According to DFT-r2SCAN, In<sub>2</sub>La<sub>2</sub>Sr in P4/mbm has an In 5p orbital occupancy per atom of 2.5 and an indium 5p band centre (filled states only, Fermi level at zero) of -1.01 eV.
According to DFT-r2SCAN, In<sub>2</sub>Mg<sub>6</sub>La in P4/mmm has an In 5p orbital occupancy per atom of 3.0 and an indium 5p band centre (filled states only, Fermi level at zero) of -2.08 eV.
According to DFT-r2SCAN, GaAuCa in P-6m2 has an Au 5d orbital occupancy per atom of 9.7, a gold 5d band centre (filled states only, Fermi level at zero) of -4.81 eV, a Ga 4s orbital occupancy per atom of 1.5, a gallium 4s band centre (filled states only, Fermi level at zero) of -6.20 eV, a Ga 4p orbital occupancy per atom of 2.8 and a gallium 4p band centre (filled states only, Fermi level at zero) of -2.21 eV.
At the DFT-r2SCAN level, SrScO<sub>5</sub>As in C2/c shows a Sc 3d orbital occupancy per atom of 1.2, a Sc 3d-band center vs. VBM (occupied states) of -2.39 eV, an As 4s orbital occupancy per atom of 0.5, an As 4s-band center vs. VBM (occupied states) of -8.95 eV, an As 4p orbital occupancy per atom of 1.2 and an As 4p-band center vs. VBM (occupied states) of -5.44 eV.
According to r²SCAN+U, Sn<sub>3</sub>MnLi<sub>2</sub>O<sub>8</sub> in R-3m has a Mn 3d orbital occupancy per atom of 5.2, a Mn 3d-band center vs. VBM (occupied states) of -2.34 eV, a Sn 5s orbital occupancy per atom of 0.7, a Sn 5s-band center vs. VBM (occupied states) of -7.67 eV, a Sn 5p orbital occupancy per atom of 0.9 and a Sn 5p-band center vs. VBM (occupied states) of -5.23 eV.
At the DFT-r2SCAN level, AlCrVC in P6<sub>3</sub>mc shows a C 2p orbital occupancy per atom of 3.2 and a carbon 2p band centre (filled states only, Fermi level at zero) of -4.76 eV.
At the DFT-r2SCAN level, AuRh<sub>5</sub>La<sub>8</sub> in I-4 shows an Au 5d orbital occupancy per atom of 9.5 and a gold 5d band centre (filled states only, Fermi level at zero) of -5.30 eV.
At the DFT-r2SCAN level, Al<sub>3</sub>Hf<sub>3</sub>C<sub>5</sub> in P6<sub>3</sub>/mmc shows a Hf 5d orbital occupancy per atom of 2.8, an Al 3p orbital occupancy per atom of 1.5, a C 2p orbital occupancy per atom of 3.6 and a carbon 2p band centre (filled states only, Fermi level at zero) of -3.88 eV.